DFT results

Q: What does DFT (r2SCAN) give for a neutral Mg vacancy (VMg) in rutile magnesium fluoride (24-atom cell)?
A: The net spin magnetic moment per cell is 2 μ_B and the largest atomic spin magnetic moment is 0.439 μ_B.

Q: What does DFT (PBE) give for Zn on the Al site (ZnAl) (site 1 of 3) in ordered In0.5Al0.5N [Cm, #8] (1 in 9) (remark: doubtful: the moment doesn't fit the electron count, so bands are partly filled on this k-mesh)?
A: The net spin magnetic moment per cell is 0.830 μ_B and the largest atomic spin magnetic moment is 0.146 μ_B.

Q: What does DFT (PBEsol) give for the neutral W self-interstitial (W_{i}) in tetragonal tungstic oxide [P4/nmm, #129] (32-atom cell) (remark: doubtful: the moment doesn't fit the electron count, so bands are partly filled on this k-mesh)?
A: The net spin magnetic moment per cell is 2.816 μ_B and the largest atomic spin magnetic moment is 1.902 μ_B.

Task: estimate the hybrid DFT (HSE06) result for a neutral Si vacancy in Mg2Si [Fm-3m] (24-atom cell) (remark: doubtful).
Answer: net spin magnetic moment per cell 0.250 μ_B and largest atomic spin magnetic moment 0.004 μ_B

Task: estimate the WC result for N substituting for O (next to 2 Cr and 1 Mn) in CrMnO4 [P21/m] (12.5% N).
Answer: net spin magnetic moment per cell 9 μ_B and largest atomic spin magnetic moment 2.683 μ_B

Q: What does LAK give for Sc on the W site (ScW) in ordered W0.5Mo0.5S2 [P-6m2, #187] (1 in 4) (remark: doubtful: the moment doesn't fit the electron count, so bands are partly filled on this k-mesh)?
A: The net spin magnetic moment per cell is 2.065 μ_B and the largest atomic spin magnetic moment is 0.483 μ_B.

Task: estimate the PBE+D3(BJ) result for Zn on the In site (ZnIn) (next to 1 In and 3 S) in ordered InSe0.5S0.5 [P-6m2, #187] (6.25% Zn) (remark: doubtful: the moment doesn't fit the electron count, so bands are partly filled on this k-mesh).
Answer: net spin magnetic moment per cell 0.555 μ_B and largest atomic spin magnetic moment 0.027 μ_B

Task: estimate the PBEsol+D3(BJ) result for S substituting for Br in Cs2ClBr [P4/mmm] (under +1.2% of biaxial strain in the (001) plane, 25% S).
Answer: net spin magnetic moment per cell 1 μ_B and largest atomic spin magnetic moment 0.914 μ_B

Q: What does DFT (PBE) give for Al on the Si site (AlSi) in GeN6Si2Zn3 [P31m, #157] (1 in 6) (remark: doubtful)?
A: The net spin magnetic moment per cell is 0.307 μ_B and the largest atomic spin magnetic moment is 0.045 μ_B.

Task: estimate the DFT (r2SCAN) result for Hg substituting for Ga in InGaZnO4 [R3m] (1 in 4) (remark: doubtful).
Answer: net spin magnetic moment per cell 0.983 μ_B

Q: What does RPBE give for Ti substituting for In in CuInF4 [C2/m] (1 in 5) (remark: doubtful: the moment doesn't fit the electron count, so bands are partly filled on this k-mesh)?
A: The net spin magnetic moment per cell is 0.559 μ_B and the largest atomic spin magnetic moment is 0.573 μ_B.

Q: What does vdW-DF-cx give for a neutral Ta vacancy (site 2 of 2) in LuScTa2O8 [C2] (24-atom cell)?
A: The net spin magnetic moment per cell is 5 μ_B and the largest atomic spin magnetic moment is 0.897 μ_B.

Q: What does optB86b-vdW+U give for Fe on the Mo site (FeMo) in molybdenum diselenide [P6_3/mmc, #194] (under -2% of biaxial strain in the (0001) plane, 1 in 8)?
A: The net spin magnetic moment per cell is 2.001 μ_B and the largest atomic spin magnetic moment is 3.019 μ_B.

Task: estimate the DFT (PBE) result for Se substituting for S in MnS [Cmc21] (1 in 16).
Answer: net spin magnetic moment per cell 0.000 μ_B and largest atomic spin magnetic moment 3.874 μ_B

Q: What does DFT (PBE) give for Pb substituting for Li (site 2 of 2) in Li2ZrTeO6 [R3] (25% Pb) (remark: doubtful)?
A: The net spin magnetic moment per cell is 0.416 μ_B and the largest atomic spin magnetic moment is 0.078 μ_B.

Q: What does hybrid DFT (HSE06) give for Ga substituting for Cd in CdAl2Te4 [I41/amd] (1 in 4) (remark: doubtful: a missing or small moment may come from starting with too little spin, or none)?
A: The net spin magnetic moment per cell is 0.000 μ_B and the largest atomic spin magnetic moment is 0.000 μ_B.